DFT results

With GGA-PBEsol, we obtain for ordered Sc2S0.5Se2.5 [C2/m, No. 12] (remark: doubtful: it relaxed to a cell whose proportions differ from the given one's by over 8%) a density of states within about 0.4 eV of the Fermi level of 0.180 states/eV per atom.